Simulation summary

interstitial H in amorphous Sn-Zn oxide (Sn:Zn = 1:2)
functional: DD-PBE0
remark: a learned potential made the glass; not checked against measurements; leaves out levels buried in the valence band; some of its traps are shallow in r2SCAN, and may ionise in a larger cell
standard deviation over sites of the filled Kohn-Sham defect level (charge -1, as a hydroxyl beside two trapped electrons): 0.39 eV